NaGaSn2S6 [I-42d]; DFT-HSE06; computed least direct gap: 3.22 eV